First-principles data

Within r2SCAN, Cu₃RhCa₂Ge₄ in P4̄m2 is found to have a zz component of the Ca electric-field-gradient tensor in its principal axis system of -0.48 ×10²¹ V/m², a Ca-site field-gradient asymmetry parameter of 0.70, a Ca quadrupolar coupling magnitude of 0.475 MHz, a highest nuclear quadrupole resonance frequency of calcium of 0.097 MHz, a zz component of the Rh electric-field-gradient tensor in its principal axis system of -1.44 ×10²¹ V/m² and a Rh-site field-gradient asymmetry parameter of 0.00. CoCu₃K₂F₁₂ in P1̄ was studied in r2SCAN+U, where its effective mass of holes at 3° to the b-axis equals 0.40 m_e and its m_h* (14° from a*) equals 7.4 m_e. Within r2SCAN+U+rVV10, FeNaCsBr₄ in P1̄ is found to have a magnetic moment of 0.00 μ_B/atom. Within r2SCAN+rVV10 shifted to the HSE06 gap, TaTlS₄ in C2/c is found to have a n(0) of 2.85, an ε_∞ of 8.11, a n at 589 nm of 3.32, an optical birefringence (λ → ∞) of 0.387, a double refraction for 589 nm light of 1.165 and a direct-transition absorption onset at α = 1 × 10⁴ cm⁻¹ of 1.67 eV. ZrScLa₂O in P4/mmm was studied in r2SCAN, where its bandwidth of hyperbolic dispersion equals 0.00 eV and its average interband ε₂ between 800 and 2500 nm equals 47. AlAg₃Mg₂ in Cmcm was studied in r2SCAN, where its σ_abs/V for a small spherical nanoparticle in water at λ = 400–700 nm equals 12 μm²/μm³ and its σ_abs/V for a small spherical nanoparticle in water at λ = 700–1350 nm equals 5.2 μm²/μm³. Within r2SCAN, CuSc in Cmcm is found to have a L* of 78, a CIELAB a* of 4, a CIELAB b* of 13 and a CIELAB chroma C* of 13. NbRb₂Br₆ in I4/mmm was studied in r2SCAN+rVV10, where its splitting between the top valence band and the next same-spin band equals 1.48 eV. Within r2SCAN, AlCoNb₆ in Pm3̄ is found to have an imaginary part of the dielectric constant due to interband transitions at 0.5 eV of 109, an imaginary part of the dielectric constant due to interband transitions at 0.75 eV of 79, an imaginary part of the dielectric constant due to interband transitions at 1 eV of 71, an imaginary part of the dielectric constant due to interband transitions at 1.25 eV of 59, an imaginary part of the dielectric constant due to interband transitions at 1.5 eV of 48 and an imaginary part of the dielectric constant due to interband transitions at 2 eV of 31. Ga₄CaO₇ in Pmn2₁ was studied in r2SCAN, where its energy spacing of the two uppermost valence bands equals 0.00 eV. C₁₀H₈N₂O₇P₂Sn₃ in P1̄ was studied in r2SCAN+rVV10, where its electron band mass equals 4.00 m_e. Within r2SCAN+rVV10, C₁₈H₃₀N₈NiO₁₀ in P1̄ is found to have a NN O–H separation of 0.98 Å, a NN N–H separation of 1.01 Å, a NN C–H separation of 1.08 Å, a NN C–O separation of 1.25 Å, a NN C–N separation of 1.28 Å and a NN C–C separation of 1.38 Å.